Task: estimate the DD-r2SCAN result for a Br atom occupying an O lattice site (Br_O) in monoclinic hafnia (O site type: 3 × Hf at mean 2.08 Å, spin polarization 1 μB at q = +4 and 0 μB at q = +3) (remark: it has rearranged away from the named sites; one charge is never the lowest (negative U); the host also self-traps holes; such barriers missed their lab check, and real ones can be far lower).
Answer: classical hole trapping barrier from configuration-coordinate potential energy curves, defect charge +3 before capture 0.09 eV